DFT results

LAK on r2SCAN geometries run on low-density a-InGaZnO4 (ρ = 5.24 g/cm³), Zn atom (bonded to 4 O; 3.49 Å from the defect) at interstitial H (charge +1; as a hydroxyl; nearest metals Ga at 2.4 Å, Zn at 2.5 Å, Ga at 2.7 Å, Ga at 3.4 Å and Zn at 3.5 Å) (remark: such values missed their lab check; a learned potential made the glass) finished: nuclear quadrupole coupling constant C_Q of ⁶⁷Zn = -27.3 MHz
DFT-r2SCAN run on amorphous In-Ga-Zn oxide (In:Ga:Zn = 5:1:6), Zn atom (bonded to 4 O; 3.70 Å from the defect) at an O vacancy (charge +2; the missing O was bonded to 2 In and 2 Zn; nearest metals Zn at 2.0 Å, Zn at 2.4 Å, In at 2.4 Å, In at 2.7 Å and Zn at 3.0 Å) (remark: such values missed their lab check; a learned potential made the glass) finished: nuclear quadrupole coupling constant C_Q of ⁶⁷Zn = 21.5 MHz, ηQ = 0.77
LAK on r2SCAN geometries run on amorphous In-Zn mixed oxide with a molar In-to-Zn ratio of 1:2, Zn atom (bonded to 4 O; 3.47 Å from the defect) at an O vacancy (charge 0; the missing O was bonded to 1 In and 3 Zn; nearest metals In at 1.3 Å, Zn at 1.7 Å, Zn at 2.4 Å, Zn at 2.6 Å and Zn at 3.5 Å) (remark: such values missed their lab check; a learned potential made the glass; the sign means little, as η is near 1) finished: nuclear quadrupole coupling constant C_Q of ⁶⁷Zn = 23.9 MHz
DFT-r2SCAN run on non-crystalline In–Ga–Zn oxide with [In]:[Ga]:[Zn] = 1:3:2, Zn atom (bonded to 5 O; 2.45 Å from the defect) at interstitial H (charge -1; as a hydroxyl; nearest metals Zn at 2.4 Å, In at 2.7 Å, In at 2.8 Å, Ga at 2.8 Å and Ga at 3.0 Å) (remark: such values missed their lab check; a learned potential made the glass; it may ionize in a larger cell; metals trap two of the electrons, and in HSE06 such forms are almost never as stable as charge +1) finished: nuclear quadrupole coupling constant C_Q of ⁶⁷Zn = -17.3 MHz, ηQ = 0.34
HSE06 on r2SCAN geometries run on non-crystalline In–Ga–Zn oxide with [In]:[Ga]:[Zn] = 2:1:2, Zn atom (bonded to 5 O; 3.14 Å from the defect) at interstitial H (charge -1; as a hydroxyl; nearest metals Zn at 2.5 Å, In at 2.7 Å, Ga at 2.7 Å, Ga at 2.9 Å and Ga at 3.0 Å) (remark: such values missed their lab check; a learned potential made the glass; it may ionize in a larger cell; metals trap two of the electrons, and in HSE06 such forms are almost never as stable as charge +1; includes a lasting rearrangement of the glass) finished: nuclear quadrupole coupling constant C_Q of ⁶⁷Zn = -15.9 MHz
DFT-r2SCAN run on non-crystalline In–Ga–Zn oxide with [In]:[Ga]:[Zn] = 3:1:1, Zn atom (bonded to 5 O; 2.06 Å from the defect) at an O vacancy holding one H (charge -1; as H on metal; the missing O was bonded to 2 In and 2 Zn; nearest metals Ga at 1.6 Å, In at 1.6 Å, Zn at 2.1 Å, Ga at 3.2 Å and Zn at 3.4 Å) (remark: such values missed their lab check; a learned potential made the glass; it may ionize in a larger cell; metals trap two of the electrons, and in HSE06 such forms are almost never as stable as charge +1) finished: nuclear quadrupole coupling constant C_Q of ⁶⁷Zn = -35.5 MHz, ηQ = 0.48
DFT-r2SCAN run on amorphous In-Ga-Zn oxide (In:Ga:Zn = 1:2:1), Zn atom (bonded to 3 O and 1 H; to 4 O without the defect; 1.71 Å from the defect) at an O vacancy holding one H (charge +1; as H on metal; the missing O was bonded to 1 Ga and 3 Zn; nearest metals Zn at 1.7 Å, Zn at 1.9 Å, Zn at 2.1 Å, Ga at 2.7 Å and In at 3.5 Å) (remark: such values missed their lab check; a learned potential made the glass) finished: nuclear quadrupole coupling constant C_Q of ⁶⁷Zn = 23.7 MHz, ηQ = 0.58
DFT-r2SCAN run on non-crystalline In–Ga–Zn oxide with [In]:[Ga]:[Zn] = 1:1:4, Zn atom (bonded to 5 O; 3.73 Å from the defect) at an O vacancy holding one H (charge -1; as H on metal; the missing O was bonded to 2 Ga and 1 Zn; nearest metals Ga at 1.8 Å, Zn at 1.9 Å, Ga at 2.7 Å, Ga at 3.1 Å and Ga at 3.4 Å) (remark: such values missed their lab check; a learned potential made the glass; it may ionize in a larger cell; metals trap two of the electrons, and in HSE06 such forms are almost never as stable as charge +1) finished: nuclear quadrupole coupling constant C_Q of ⁶⁷Zn = 14.2 MHz, ηQ = 0.27
DFT-r2SCAN run on amorphous In-Ga-Zn oxide (In:Ga:Zn = 4:2:3), Zn atom (bonded to 4 O; 3.79 Å from the defect) at interstitial H (charge +1; as a hydroxyl; nearest metals Zn at 2.4 Å, Zn at 2.5 Å, Zn at 2.6 Å, In at 2.8 Å and In at 3.6 Å) (remark: such values missed their lab check; a learned potential made the glass; includes a lasting rearrangement of the glass) finished: nuclear quadrupole coupling constant C_Q of ⁶⁷Zn = 20.0 MHz, ηQ = 0.61
HSE06 on r2SCAN geometries run on non-crystalline In–Ga–Zn oxide with [In]:[Ga]:[Zn] = 2:2:1, Zn atom (bonded to 4 O; 3.75 Å from the defect) at interstitial H (charge -1; as H on metal; nearest metals Ga at 1.7 Å, Zn at 1.7 Å, In at 3.0 Å, Ga at 3.0 Å and In at 3.2 Å) (remark: such values missed their lab check; a learned potential made the glass; usually not the lowest form at this charge; includes a lasting rearrangement of the glass) finished: nuclear quadrupole coupling constant C_Q of ⁶⁷Zn = 16.1 MHz
LAK on r2SCAN geometries run on amorphous In-Zn mixed oxide with a molar In-to-Zn ratio of 1:1, Zn atom (bonded to 4 O; to 5 O without the defect; 3.52 Å from the defect) at an O vacancy holding two H (charge 0; as two H on metals; the missing O was bonded to 3 In and 1 Zn; nearest metals Zn at 1.9 Å, In at 2.1 Å, In at 2.2 Å, In at 2.7 Å and Zn at 3.2 Å) (remark: such values missed their lab check; a learned potential made the glass; the sign means little, as η is near 1) finished: nuclear quadrupole coupling constant C_Q of ⁶⁷Zn = 19.5 MHz
LAK on r2SCAN geometries run on amorphous In-Zn oxide (In:Zn = 1:5), Zn atom (bonded to 4 O at 1.93 to 2.05 Å) (the highest in coupling of 3 such), defect-free, quenched sample 2 (remark: such values missed their lab check; a learned potential made the glass; the sign means little, as η is near 1) finished: nuclear quadrupole coupling constant C_Q of ⁶⁷Zn = 25.5 MHz
HSE06 on r2SCAN geometries run on non-crystalline In–Ga–Zn oxide with [In]:[Ga]:[Zn] = 3:1:2, Zn atom (bonded to 4 O; 3.53 Å from the defect) at an O vacancy (charge 0; the missing O was bonded to 1 In, 1 Ga and 2 Zn; nearest metals Ga at 1.7 Å, In at 1.9 Å, Zn at 2.4 Å, Zn at 2.9 Å and Zn at 2.9 Å) (remark: such values missed their lab check; a learned potential made the glass; includes a lasting rearrangement of the glass) finished: nuclear quadrupole coupling constant C_Q of ⁶⁷Zn = 12.6 MHz
HSE06 on r2SCAN geometries run on non-crystalline In–Ga–Zn oxide with [In]:[Ga]:[Zn] = 5:1:3, Zn atom (bonded to 4 O; 2.50 Å from the defect) at interstitial H (charge -1; as H on metal; nearest metals Zn at 1.7 Å, In at 1.7 Å, Zn at 2.5 Å, In at 3.1 Å and In at 3.3 Å) (remark: such values missed their lab check; a learned potential made the glass; usually not the lowest form at this charge) finished: nuclear quadrupole coupling constant C_Q of ⁶⁷Zn = 14.2 MHz
HSE06 on r2SCAN geometries run on amorphous Ga-Zn mixed oxide with a molar Ga-to-Zn ratio of 1:2, Zn atom (bonded to 4 O; 3.44 Å from the defect) at an O vacancy holding one H (charge -1; as H on metal; the missing O was bonded to 1 Ga and 3 Zn; nearest metals Zn at 1.5 Å, Zn at 1.6 Å, Zn at 1.8 Å, Zn at 2.0 Å and Zn at 3.3 Å) (remark: such values missed their lab check; a learned potential made the glass; metals trap two of the electrons, and in HSE06 such forms are almost never as stable as charge +1; the sign means little, as η is near 1) finished: nuclear quadrupole coupling constant C_Q of ⁶⁷Zn = 10.0 MHz
DFT-r2SCAN run on amorphous In-Zn oxide (In:Zn = 1:3), Zn atom (bonded to 4 O; 2.43 Å from the defect) at an O vacancy holding one H (charge -1; as H on metal; the missing O was bonded to 2 In and 2 Zn; nearest metals Zn at 1.8 Å, In at 2.0 Å, In at 2.3 Å, Zn at 2.4 Å and Zn at 3.3 Å) (remark: such values missed their lab check; a learned potential made the glass; it may ionize in a larger cell; metals trap two of the electrons, and in HSE06 such forms are almost never as stable as charge +1) finished: nuclear quadrupole coupling constant C_Q of ⁶⁷Zn = 27.1 MHz, ηQ = 0.83
LAK on r2SCAN geometries run on amorphous In-Zn mixed oxide with a molar In-to-Zn ratio of 2:1, Zn atom (neighbours O at 1.92, 1.96 and 1.97 Å; H at 1.72 Å; nearest metal In at 3.05 Å; 1.72 Å from the defect) at interstitial H (charge -1; as H on metal; nearest metals Zn at 1.7 Å, In at 1.8 Å, Zn at 3.0 Å, In at 3.2 Å and In at 3.3 Å) (remark: such values missed their lab check; a learned potential made the glass; usually not the lowest form at this charge) finished: nuclear quadrupole coupling constant C_Q of ⁶⁷Zn = -19.8 MHz, ηQ = 0.66
HSE06 on r2SCAN geometries run on non-crystalline In–Ga–Zn oxide with [In]:[Ga]:[Zn] = 2:1:1, Zn atom (bonded to 4 O at 1.92 to 2.13 Å), pristine, quenched model 6 (remark: such values missed their lab check; a learned potential made the glass; the sign means little, as η is near 1) finished: nuclear quadrupole coupling constant C_Q of ⁶⁷Zn = -27.5 MHz
LAK on r2SCAN geometries run on amorphous Ga-Zn mixed oxide with a molar Ga-to-Zn ratio of 1:1, Zn atom (bonded to 3 O; to 4 O without the defect; 2.64 Å from the defect) at an O vacancy (charge 0; the missing O was bonded to 2 Ga and 2 Zn; nearest metals Zn at 1.7 Å, Ga at 1.8 Å, Ga at 1.8 Å, Zn at 2.6 Å and Zn at 3.1 Å) (remark: such values missed their lab check; a learned potential made the glass) finished: nuclear quadrupole coupling constant C_Q of ⁶⁷Zn = 54.3 MHz